DFT results

Q: What does DFT-r2SCAN give for Sr₁₂Ge₃SiO₈ (P4₂/nmc, no. 137)?
A: The ρ is 4.55 g/cm3, the energy relative to competing phases is 33 meV atom⁻¹ and the atomization energy per atom is 4.70 eV atom⁻¹.

Q: What does DFT-r2SCAN give for CuAlSnGeN₄ (I4̄, no. 82)?
A: The ρ is 5.91 g/cm3 and the atomization energy per atom is 4.56 eV atom⁻¹.

Task: estimate the DFT-r2SCAN result for ZnTcO3F3 (Pmn21).
Answer: ρ 3.86 g/cm3, energy relative to competing phases 25 meV atom⁻¹ and atomization energy per atom 4.30 eV atom⁻¹

Task: estimate the DFT-HSE06 result for PbCu₄Au₃O₁₂ (Im3̄, no. 204).
Answer: ρ 9.93 g/cm3 and energy relative to competing phases 216 meV atom⁻¹

Q: What does DFT-r2SCAN give for Mg₂Ni₃Pt (R3̄m, no. 166)?
A: The ρ is 8.40 g/cm3, the energy relative to competing phases is 41 meV atom⁻¹, the atomization energy per atom is 4.19 eV atom⁻¹ and the density of states at the Fermi level is 0.83 per eV per atom.

Q: What does DFT-r2SCAN give for Al3O4(OH) (P1)?
A: The ρ is 3.67 g/cm3, the energy relative to competing phases is 29 meV atom⁻¹ and the atomization energy per atom is 5.95 eV atom⁻¹.

Q: What does DFT-r2SCAN give for TmNi₂Ge₂ (I4/mmm, no. 139)?
A: The ρ is 9.24 g/cm3, the energy relative to competing phases is -33 meV atom⁻¹ and the density of states at the Fermi level is 0.59 per eV per atom.

Q: What does r2SCAN+U give for Cu3Ni16O19 (R3)?
A: The ρ is 6.81 g/cm3 and the energy relative to competing phases is 29 meV atom⁻¹.

Task: estimate the r2SCAN+rVV10 result for La₃ZnGaS₇ (P6₃, no. 173).
Answer: ρ 4.68 g/cm3, energy relative to competing phases -2 meV atom⁻¹ and atomization energy per atom 5.18 eV atom⁻¹

Q: What does DFT-r2SCAN give for Pd₃Al (I4/mmm, no. 139)?
A: The ρ is 9.87 g/cm3, the energy relative to competing phases is 41 meV atom⁻¹, the atomization energy per atom is 4.58 eV atom⁻¹ and the density of states at the Fermi level is 0.38 per eV per atom.

Q: What does r2SCAN+rVV10 give for Ca₄Mg₂RuO₄ (I4/mmm, no. 139)?
A: The ρ is 3.90 g/cm3, the energy relative to competing phases is 81 meV atom⁻¹, the atomization energy per atom is 5.11 eV atom⁻¹ and the density of states at the Fermi level is 0.23 per eV per atom.

Task: estimate the r2SCAN+rVV10 result for LiMgPtGa (P3̄m1, no. 164).
Answer: ρ 7.51 g/cm3, energy relative to competing phases 43 meV atom⁻¹, atomization energy per atom 3.80 eV atom⁻¹ and density of states at the Fermi level 0.36 per eV per atom

Q: What does DFT-r2SCAN give for Ca2YB2N4Cl (P-3m1)?
A: The ρ is 2.91 g/cm3, the energy relative to competing phases is 47 meV atom⁻¹ and the atomization energy per atom is 5.79 eV atom⁻¹.

Q: What does DFT-r2SCAN give for HoPd2Sn (Fm-3m)?
A: The ρ is 10.89 g/cm3, the energy relative to competing phases is 9 meV atom⁻¹ and the density of states at the Fermi level is 0.45 per eV per atom.

Task: estimate the DFT-r2SCAN result for KMo₂O₄ (P1̄, no. 2).
Answer: ρ 5.18 g/cm3 and atomization energy per atom 5.43 eV atom⁻¹

Task: estimate the DFT-r2SCAN result for LaMgNF₂ (P4/mmm, no. 123).
Answer: ρ 5.57 g/cm3, energy relative to competing phases 177 meV atom⁻¹ and atomization energy per atom 5.24 eV atom⁻¹

Q: What does DFT-r2SCAN give for TaNb₁₁Si₁₁B (Imm2, no. 44)?
A: The ρ is 7.02 g/cm3, the energy relative to competing phases is 75 meV atom⁻¹, the atomization energy per atom is 6.26 eV atom⁻¹ and the density of states at the Fermi level is 0.48 per eV per atom.

Task: estimate the r2SCAN+rVV10 result for LiCuAl₂Te₄ (I4̄, no. 82).
Answer: ρ 4.69 g/cm3, energy relative to competing phases 10 meV atom⁻¹ and atomization energy per atom 3.51 eV atom⁻¹

Task: estimate the DFT-r2SCAN result for Hf₆C₅O (C2/m, no. 12).
Answer: ρ 12.81 g/cm3, energy relative to competing phases -4 meV atom⁻¹, atomization energy per atom 8.01 eV atom⁻¹ and density of states at the Fermi level 0.18 per eV per atom

Q: What does DFT-r2SCAN give for Y₃In₂ (P4/mbm, no. 127)?
A: The ρ is 5.68 g/cm3, the energy relative to competing phases is 51 meV atom⁻¹, the atomization energy per atom is 3.97 eV atom⁻¹ and the density of states at the Fermi level is 0.69 per eV per atom.

Q: What does r2SCAN+rVV10 give for K₂Sr₄Ti₅O₁₄Cl₂ (Fmm2, no. 42)?
A: The ρ is 4.41 g/cm3, the energy relative to competing phases is 53 meV atom⁻¹ and the atomization energy per atom is 6.12 eV atom⁻¹.

Task: estimate the DFT-r2SCAN result for Ti₄Ta₂Sn₃C₄ (P6̄m2, no. 187).
Answer: ρ 8.46 g/cm3, energy relative to competing phases 7 meV atom⁻¹, atomization energy per atom 6.49 eV atom⁻¹ and density of states at the Fermi level 0.38 per eV per atom

Task: estimate the DFT-r2SCAN result for Cu9Mg2InSn4Te16 (P-4).
Answer: ρ 5.71 g/cm3, energy relative to competing phases 24 meV atom⁻¹, atomization energy per atom 3.11 eV atom⁻¹ and density of states at the Fermi level 0.07 per eV per atom

Task: estimate the DFT-r2SCAN result for Zr₃CuN (Cmcm, no. 63).
Answer: ρ 7.04 g/cm3, energy relative to competing phases -26 meV atom⁻¹, atomization energy per atom 6.10 eV atom⁻¹ and density of states at the Fermi level 0.66 per eV per atom

Task: estimate the DFT-r2SCAN result for Pt2As (P63/mmc).
Answer: ρ 15.10 g/cm3, energy relative to competing phases 27 meV atom⁻¹, atomization energy per atom 5.01 eV atom⁻¹ and density of states at the Fermi level 0.31 per eV per atom

Task: estimate the DFT-r2SCAN result for Co₈Al₇ (P4/m, no. 83).
Answer: ρ 6.43 g/cm3, energy relative to competing phases 19 meV atom⁻¹, atomization energy per atom 4.68 eV atom⁻¹ and density of states at the Fermi level 0.28 per eV per atom

Task: estimate the DFT-r2SCAN result for Ca₂Mg₂PtAs₃ (P6₃/mmc, no. 194).
Answer: ρ 5.07 g/cm3, energy relative to competing phases 30 meV atom⁻¹, atomization energy per atom 3.85 eV atom⁻¹ and density of states at the Fermi level 0.26 per eV per atom

Q: What does r2SCAN+rVV10 give for Hg₄Cd₅ZnTe₂S₈ (C2, no. 5)?
A: The ρ is 6.15 g/cm3, the energy relative to competing phases is 45 meV atom⁻¹ and the atomization energy per atom is 2.57 eV atom⁻¹.

Q: What does DFT (LDA) give for SrZnSi (P6₃/mmc, no. 194)?
A: The ρ is 4.48 g/cm3, the energy relative to competing phases is 10 meV atom⁻¹ and the density of states at the Fermi level is 0.33 per eV per atom.
Experimentally, SrZnSi (Ni2In type, P63/mmc) has a density of 4.13 g/cm³ (direct density measurement).

Q: What does r2SCAN+rVV10 give for BiScSe (P4/nmm)?
A: The ρ is 7.31 g/cm3, the energy relative to competing phases is 112 meV atom⁻¹, the atomization energy per atom is 4.34 eV atom⁻¹ and the density of states at the Fermi level is 0.46 per eV per atom.

Task: estimate the DFT-HSE06 result for CaBe11Se12 (P-31m).
Answer: ρ 4.72 g/cm3

Task: estimate the DFT-r2SCAN result for Pr₄Sc₃Ni₃ (P6₃mc, no. 186).
Answer: ρ 6.07 g/cm3, energy relative to competing phases 169 meV atom⁻¹ and density of states at the Fermi level 1.21 per eV per atom